According to HSE06, AcCuZr2N4 (Cmcm) has a theoretical band gap of 0.83 eV.